First-principles data

formula, system, method, net spin on all the C atoms [electrons], net spin on all the In atoms [electrons], net spin on all the Si atoms [electrons]
4H-SiC, "In replacing Si, 4H polytype, charge 0, spin 1/2, on the hexagonal site of Si, about C1 symmetry", PBEsol on HSE06 geometries, 0.89, 0.04, 0.08